Computed values

r2SCAN+rVV10 predicts that unsupported defect-free monolayer hexagonal BN carrying a single helium atom (permeation TS) has a widening of the opening (mean in-plane move of the nearest B atoms away from the guest) of 0.08 Å and a widening of the opening (mean in-plane move of the nearest N atoms away from the guest) of 0.14 Å.

r2SCAN+rVV10 gives one O2 molecule on H-terminated porous monolayer h-BN (free-standing, ten-atom two-fused-ring pore, 8 rim atoms with one H each) (penetration transition state, optimized defect has two distinct faces, one denoted upper) (remark: the molecule can also react with the sheet) a widening of the opening (mean in-plane move of the nearest atoms away from the guest) of 0.08 Å, a largest displacement of an atom of the sheet of 0.94 Å, a deformation energy of the sheet of 0.09 eV and a net spin moment of 2 μB.